Computed values

With DD-PBE0 on HSE06 geometries, we obtain for a defect pair of magnesium replacing aluminum and copper in an interstitial position ($\mathrm{Mg_{Al}}$–$\mathrm{Cu_{i}}$) in α-aluminum oxide (+1 charge state, S = 1/2, symmetry close to C1) a spin population summed over all Al atoms of 0.00 electrons, a spin population summed over all Cu atoms of 0.74 electrons, a spin population summed over all Mg atoms of 0.00 electrons and a spin population summed over all O atoms of 0.26 electrons.